DFT results

formula	space group	method	remark	density of states N(E) averaged over approximately EF ± 0.2 eV [states/eV per atom]	shear modulus (VRH average) [GPa]	E_VRH [GPa]	stiffness matrix element C11 [GPa]	stiffness matrix element C12 [GPa]	stiffness matrix element C13 [GPa]
LiLaAu₂Zn₂	#12	PBEsol	doubtful: it relaxed to a cell whose proportions differ from the given one's by over 8%	0.532	21.76	59.93	140.0	75.72	54.60